First-principles data

## LaSbN2I2 [Pmm2], at 2 GPa
PBE+D3(BJ) results
longest Sb–neighbour distance in the first coordination sphere: 2.203 angstrom
change in cell volume: -5.558 %

## Se1 Te1 W1, 2D slab, on the lattice of TiSeTe
HSE06 results
ionization potential (IP): 5.39 eV